DFT results

HSE06 hybrid DFT gives Ge on Al's site next to interstitial H in α-Al2O3 in R-3c a metastable (1+/2+) thermodynamic transition level above the valence band edge of 5.14 eV, a metastable (1+/2+) thermodynamic transition level below the conduction band edge of 2.96 eV, a metastable (0/1+) thermodynamic transition level above the valence band edge of 4.00 eV and a metastable (0/1+) thermodynamic transition level below the conduction band edge of 4.10 eV.

r2SCAN meta-GGA predicts that the vacancy-Mg pair (V_In–Mg_Zn) in InGaZnO4 in #10 (an ordered alloy) (remark: Mg_Zn–v_In(-2) can rearrange into a lower defect; Mg_Zn–v_In can rearrange into a lower defect) has a metastable (2-/1-) thermodynamic transition level above the valence band edge of 0.42 eV.

HSE06 hybrid DFT predicts that F on O's site in ZrSiO4 in I41/amd has a metastable (0/1+) thermodynamic transition level above the valence band edge of 5.78 eV and a metastable (0/1+) thermodynamic transition level below the conduction band edge of 0.68 eV.

r2SCAN meta-GGA gives the W-Mg pair (W_Hf–Mg_Hf) in monoclinic HfO2 in #14 (remark: the host may rearrange around Mg_Hf–W_Hf(+2)) a metastable (1+/2+) thermodynamic transition level above the valence band edge of 0.13 eV.